Simulation summary

alpha-calcium dihydride by r²SCAN => calculated widest band gap in the vicinity of the Fermi level 3.504 eV, calculated highest occupied to lowest unoccupied eigenvalue gap 3.504 eV
Ga2AlPSb2 (P1), arsenic dopant on a phosphorus site (As_P) (next to 3 Al and 1 Ga), 1/6 substitution by HISS+SOC => calculated widest band gap in the vicinity of the Fermi level 0.960 eV, calculated highest occupied to lowest unoccupied eigenvalue gap 0.960 eV
alpha-tungstic oxide (P4/ncc), gold dopant on a tungsten site (Au_W), 1/8 substitution by HSE06 (remark: doubtful: the run may have ended in a false, metastable or unconverged electronic or spin state) => calculated widest band gap in the vicinity of the Fermi level 1.417 eV, calculated highest occupied to lowest unoccupied eigenvalue gap 0.000 eV [experimental value: undoped WO3 (P21/c): band gap = 2.75 eV (crystalline)]
TiPdPb (F-43m) by PBEsol => calculated widest band gap in the vicinity of the Fermi level 0.389 eV, calculated highest occupied to lowest unoccupied eigenvalue gap 0.389 eV
BaLa2PdO5 (P4/mbm) by TPSSh => calculated widest band gap in the vicinity of the Fermi level 3.683 eV, calculated highest occupied to lowest unoccupied eigenvalue gap 3.683 eV
Cd4SeTe3 (Pc), sulfur dopant on a tellurium site (S_Te) (site 2 of 3), 1/12 substitution by r2SCAN+rVV10 => calculated widest band gap in the vicinity of the Fermi level 0.963 eV, calculated highest occupied to lowest unoccupied eigenvalue gap 0.963 eV
InGa2As3 (C2221), Cd substituting for Ga (site 1 of 2), 1 in 8 by HSE06 => calculated widest band gap in the vicinity of the Fermi level 0.659 eV, calculated highest occupied to lowest unoccupied eigenvalue gap 0.000 eV
hafnium trisulphide (HfS3) (P21/m), sodium dopant on a hafnium site (Na_Hf), 1/8 substitution by LAK => calculated widest band gap in the vicinity of the Fermi level 1.060 eV, calculated highest occupied to lowest unoccupied eigenvalue gap 0.168 eV [experimental value: undoped HfS3 (ZrSe3 type, P21/m): optical gap = 1.95 eV (diffuse reflectance spectroscopy)]